Simulation summary

According to PET-OMat-S (machine-learned potential), Cd5Hg3S7Te (Cm) has a formation energy of -0.42 eV atom⁻¹.